Computed values

| compound | symmetry | system | method | remark | result |
|---|---|---|---|---|---|
| TaPt2 | I4/mmm | - | MACE-MPA-0 (machine-learned potential) | - | formation energy from the elements -0.76 eV atom⁻¹ |
| delafossite CoO2Pd | #166 | sodium at the palladium position, on 1 of 7 sublattice sites | DFT-PBEsol | - | D(E) averaged from about 0.4 eV below to about 0.4 eV above E_F 0.554 states/eV per atom |
| TaRu2In | Fm-3m | (110) surface, 8.9 Å film | DFT-r2SCAN | - | E_surf 2.30 J/m2 |
| hexagonal titanium palladium germanide TiPdGe | #189 | niobium at the palladium position, 16.7% Nb doping | DFT-HSE06 | - | D(E) averaged from about 0.4 eV below to about 0.4 eV above E_F 0.398 states/eV per atom |
| orthorhombic Sc-Ti-In compound Sc5TiIn6 | #71 | (001)-oriented surface, 19.9 Å thin film | DFT-PBEsol | - | E_surf 1.08 J/m2 |
| monoclinic niobium tungsten germanide Nb4WGe3 | #15 | neutral missing germanium atom (next to 2 Ge and 8 Nb), 32-atom host supercell | DFT-HSE06 | doubtful: the average over energy may be far from the value at the Fermi level itself, and can even change the other way | D(E) averaged from about 0.4 eV below to about 0.4 eV above E_F 0.405 states/eV per atom |
| anticotunnite dimagnesium silicide | - | aluminum at the silicon position, on 1 of 16 sublattice sites | DFT-r2SCAN | - | ΔE_sub 1.00 eV |
| CaCu3O4 | Pm-3n | - | DFT-HSE06 | - | D(E) averaged from about 0.4 eV below to about 0.4 eV above E_F 0.311 states/eV per atom |
| orthorhombic magnesium palladium oxide Mg2PdO4 | #65 | copper at the palladium position, on 1 of 4 sublattice sites | r²SCAN+rVV10 | doubtful | calculated width of the largest electronic gap close to E_F 0.610 eV |
| NbRh3 | Pm-3m | (311) surface, 3.5 Å film | DFT-HSE06 | - | work function 4.25 eV |
| monoclinic tin germanide SnGe3 | #10 | (100)-oriented surface, 20.5 Å thick hydrogen-passivated film | MS-B86bl | - | D(E) averaged from about 0.2 eV below to about 0.2 eV above E_F 0.022 states/eV per atom |
| orthorhombic Ca-Y-Pt compound CaYPt2 | #38 | (110)-oriented surface, 10.0 Å thin film | DFT-r2SCAN | - | D(E) averaged from about 0.2 eV below to about 0.2 eV above E_F 0.460 states/eV per atom |
| triclinic AlGe9Si2 | #1 | closely spaced impurity pair | DFT-HSE06 | - | calculated electronic gap between occupied and empty levels 0.000 eV |
| Li2BaAs2 | I4/mmm | - | DFT-HSE06 | - | volume per atom 21.8 Å³ per atom |
| tetragonal Ti-Ta-Nb-Mo compound Ti2TaNbMo12 | #139 | - | PET-MAD-S 1.6 (machine-learned potential) | - | S-wave velocity of the polycrystalline material 2.809 km s⁻¹; elastic Debye temperature θ_D 371.3 K |
| monoclinic Se3Sr8Te3 | #12 | - | DFT-r2SCAN | - | density ρ 4.107 g/cm³; average nearest-neighbor distance ⟨d_NN⟩ 3.204 angstrom; cell parameter a 29.82 angstrom; b 4.544 angstrom; cell parameter along the c axis 7.910 angstrom; ∠(a, c) of the conventional cell 95.05 deg |
| tetragonal rhodium zinc germanide Rh4ZnGe2 | #123 | - | BEEF-vdW | - | D(E) averaged from about 0.4 eV below to about 0.4 eV above E_F 0.363 states/eV per atom |
| hexagonal Y-Ni-Ga-Sn compound Y3NiGa3Sn2 | #189 | - | PBEsol+DMFT | - | largest local d moment surviving at long times in the paramagnet 0.096 μB; maximum short-time (τ = 0) d-shell moment 1.002 μB; m*/m_band 1.093 |
| A15 IrNb3 | - | antimony at the niobium position, on 1 of 24 sublattice sites | DFT-PBEsol | - | ΔE_sub 0.55 eV |
| tetragonal gallium(II) oxide (GaO) | #92 | (001)-oriented surface, 13.5 Å thin film | r²SCAN+SOC | - | E_surf 1.76 J/m2 |
| orthorhombic AlB4N5 | #44 | neutral missing aluminum atom, supercell size: 50 atoms, reference: pure elements | DFT (LDA) | doubtful: it includes the strain energy of another functional's geometry | energy of formation 6.17 eV |
| cubic Mg-Ir-Cu-Al compound MgIrCuAl | #216 | nickel at the iridium position, on 1 of 8 sublattice sites | r²SCAN-L | doubtful: it includes the strain energy of another functional's geometry | ΔE_sub 0.81 eV |
| tetragonal Sr-Au-In-Ga compound Sr2Au4InGa3 | #115 | neutral missing strontium atom, 30-atom host supercell | DFT-HSE06 | - | D(E) averaged from about 0.4 eV below to about 0.4 eV above E_F 0.385 states/eV per atom |
| Ir2Cu3Al5 | C2/m | neutral Al vacancy (next to 5 Al, 4 Cu and 2 Ir), 30-atom cell | DFT-PBEsol | - | D(E) averaged from about 0.4 eV below to about 0.4 eV above E_F 0.345 states/eV per atom |